Calculated properties

When Mg$_3$Co$_8$InB$_8$ (magnesium cobalt indium boride) in P-1, no. 2 is calculated with r²SCAN, the magnetic moment is 0.00 μB per atom.
We ran r²SCAN on La$_2$CuAlO$_6$ (lanthanum copper aluminum oxide) in P2$_1$/c, no. 14 and found that its ρ$_{calc}$ is 6.88 g/cc, its energy relative to competing phases is 19 meV/atom and its crystal binding energy relative to isolated atoms is 6.15 eV/atom.
We ran PBEsol on the (001) face of La-Ni-Ga compound LaNiGa in P4/nmm, no. 129 (non-spin-polarized) and found that its work function is 2.27 eV.
When TaGaAs in P4/nmm is calculated with r2SCAN, harmonic, the lowest Γ-point optical phonon frequency (r2SCAN, negative if imaginary) is 91 cm⁻¹, the largest vibrational wavenumber at the Brillouin-zone centre (r2SCAN, LO shift omitted) is 260 cm⁻¹, the lowest r2SCAN vibrational frequency among modes that double the unit cell (negative for an imaginary mode) is 43 cm⁻¹, the r2SCAN most negative phonon frequency (0 if no imaginary modes) is 0 cm⁻¹, the phonon cutoff frequency from r2SCAN is 291 cm⁻¹ and the r2SCAN phonon frequency averaged over all modes is 167 cm⁻¹.
We ran r²SCAN on the (0001) face of Co-Ni compound Co$_7$Ni$_2$ in P-31m, no. 162 and found that its surface formation energy is 2.21 J m-2.
When Zn2InTaO6 in R3 is calculated with r²SCAN, the hole self-trapping energy is 0.50 eV and the separation between the STH level and the top of the valence band is 1.63 eV.
We ran LDA on WC-type molybdenum monocarbide and found that its magnetic moment is 0.00 μB per atom.
When B4 Be1 C4 Li2 in P2$_1$/m, no. 11 is calculated with r2SCAN+rVV10, the magnetic moment is 0.00 μB per atom.
We ran r2SCAN+rVV10 on half-Heusler LiMgSb in F-43m and found that its ρ$_{calc}$ is 3.52 g/cc, its energy relative to competing phases is -87 meV/atom and its crystal binding energy relative to isolated atoms is 2.76 eV/atom.
We ran PBEsol on Mo$_5$ReSi$_2$ (molybdenum rhenium silicide) in P4mm, no. 99 and found that its ρ$_{calc}$ is 10.39 g/cc, its energy relative to competing phases is 143 meV/atom and its density of states at the Fermi level is 0.60 per eV per atom.
We ran r2SCAN+rVV10 on Al2SnTe in I-42d and found that its theoretical band gap is 1.34 eV.
When Y$_3$Hf$_2$N$_5$ (yttrium hafnium nitride) in P6$_3$/mmc, no. 194 is calculated with r²SCAN, the ρ$_{calc}$ is 8.60 g/cc, the energy relative to competing phases is 117 meV/atom, the crystal binding energy relative to isolated atoms is 6.76 eV/atom and the density of states at the Fermi level is 0.26 per eV per atom.